## non-crystalline In2O3, reaction In-O + H2 → In-H + H-O of one molecule with one In-O bond, at one 2.11 Å bond picked for a low transition state, with the attacked In bonded to 5 O, and the leaving O to 4 In at angles of 105°, 109° and 121° to the bond, in the product
r2SCAN+rVV10 results
remark: a learned potential made the glass; other bonds change too; reducing the cations instead may be far more favourable; the molecule falls apart with no barrier; the attacked bond doesn't fully break
r(In_attacked–O_leaving): 2.21 Å
distance of the molecule's attacking hydrogen atom from the attacked indium atom: 1.99 Å
H(attacking)–H(transferred) distance: 2.10 Å
r(leaving O···transferred H): 0.98 Å